Computed values

r²SCAN+D3(BJ) run on TiS2I2 [C2/m], sheet, 2 layers finished: E_vac − E_CBM = 5.08 eV
r²SCAN+rVV10 run on germanium selenide, sheet (remark: doubtful) finished: E_vac − E_CBM = 3.35 eV
HSE06 hybrid DFT run on Mo1 S2 Te2 W1, neutral S antisite on the Te site (next to 2 Mo and 1 W) in a sheet, supercell size: 36 atoms (remark: doubtful) finished: E_vac − E_CBM = 3.17 eV
HSE06 hybrid DFT run on Rb3LuF6 [C2/m], (010) surface, 6.6 Å film finished: E_vac − E_CBM = 1.19 eV
optB88-vdW run on Rb2 Te5 [C2/m], (110) face, 20.2 Å thick finished: E_vac − E_CBM = 2.96 eV
vdW-DF3-opt2 run on indium phosphide, (100) film, thickness: approx. 14 Å finished: E_vac − E_CBM = 4.45 eV
rVV10 run on Cl1 I2 In1 Pb1 [Cmcm], sheet, 3-layer-thick film finished: E_vac − E_CBM = 3.50 eV
optB88-vdW run on S2 Sb1 [C2/m], sheet, 2-layer-thick film finished: E_vac − E_CBM = 3.80 eV
optB88-vdW run on ordered Sc₀.₅Al₀.₅N [P4/nmm], (110) face, 10.8 Å thick finished: E_vac − E_CBM = 3.13 eV
HISS run on KMg2Cd2As3 [R-3m], (11-20) surface, 8.8 Å film finished: E_vac − E_CBM = 3.17 eV
rev-vdW-DF2 run on BaGaAlTe4 [P4/nbm], (100) surface, 16.8 Å film finished: E_vac − E_CBM = 4.32 eV
r²SCAN+D3(BJ) run on Bi2 Sb2 Se3 Te3, sheet (remark: doubtful) finished: E_vac − E_CBM = 4.82 eV
DFT-LDA run on CsLi2Sb [Pmmn], (100) surface, 4.8 Å film finished: E_vac − E_CBM = 1.30 eV
vdW-DF3-opt1 run on HgZnO2 [I-42d], (110) surface, 3.5 Å film finished: E_vac − E_CBM = 4.73 eV
HSE06 hybrid DFT run on N5 Sc4 Y1 [I4/m], (100) face, 7.2 Å thick finished: E_vac − E_CBM = 2.31 eV
MS2 run on aluminum oxychloride, sheet finished: E_vac − E_CBM = 3.51 eV
DFT-LDA run on titanium dichloride [R3m], sheet, 1L finished: E_vac − E_CBM = 3.55 eV
MVS run on ordered W₀.₅Mo₀.₅S₂ [Cm], sheet, 1L finished: E_vac − E_CBM = 4.35 eV
GGA-PBEsol run on KHSe3 [P-1], (001) surface, 12.6 Å film finished: E_vac − E_CBM = 3.87 eV
rSCAN run on Mg2 Pb3 S3 Se2 [R3̄m], (112̄0) face, 4.0 Å thick finished: E_vac − E_CBM = 2.85 eV
DFT-LDA run on Bi2 Ga2 Sb2 Te9, sheet finished: E_vac − E_CBM = 4.53 eV
HISS run on Ba5Bi2O2 [C2/m], (010) surface, 8.3 Å film finished: E_vac − E_CBM = 2.21 eV
GGA-PBEsol run on Na2ThAg2Se4 [C2/m], (001) surface, 20.8 Å film finished: E_vac − E_CBM = 2.67 eV
r2SCAN meta-GGA run on yttrium chromite [Pnma], (001) face, 7.8 Å thick (remark: not the ground state) finished: E_vac − E_CBM = 3.32 eV
HSE06 hybrid DFT run on Li2 Mg1 N2 Zn1 [R3m], (112̄0) face, 3.5 Å thick finished: E_vac − E_CBM = 2.03 eV
vdW-DF2 run on C1 Si2 Sn1 [Fmm2], (100) face, 9.2 Å thick finished: E_vac − E_CBM = 4.38 eV
HISS run on Cl6 Hg1 K2 Mn1 [P1̄], (110) face, 10.8 Å thick (remark: not the ground state) finished: E_vac − E_CBM = 3.60 eV
HSE06 hybrid DFT run on Al2 As2 B1 P1 [P3m1], (112̄0) face, 9.4 Å thick finished: E_vac − E_CBM = 4.28 eV
HSE12s run on Al5P2Sb3 [I-4m2], (100) surface, 4.2 Å film finished: E_vac − E_CBM = 3.65 eV
HSE06+D3 run on AlAsSiS [P3m1], sheet, 1 layer (remark: doubtful) finished: E_vac − E_CBM = 3.79 eV
HSE06 hybrid DFT run on K2OsBr6 [C2/m], (110) surface, 11.7 Å film finished: E_vac − E_CBM = 4.80 eV
BLYP run on Ag1 In1 Mg2 Se4 [Cm], (010) face, 10.6 Å thick finished: E_vac − E_CBM = 3.96 eV